Simulation summary

clean Al(111), ordered monolayer of the alcohol C10H5F17O (R-OH → RO* + ½ H2, R = 1H,1H,2H,2H-perfluorodecyl), molecules packed at 2.42 per nm², 1 to a cell by r²SCAN+rVV10 on rev-vdW-DF2 geometries (remark: not checked against measurements) -> work function of the uncoated surface 4.16 eV
clean Ir(111), ordered monolayer of the carboxylic acid C11H5F17O2 (R-COOH → RCOO* + ½ H2, R = 1H,1H,2H,2H-perfluorodecyl), molecules packed at 2.62 per nm², 1 to a cell by BEEF-vdW on rev-vdW-DF2 geometries (remark: not checked against measurements) -> work function of the uncoated surface 5.72 eV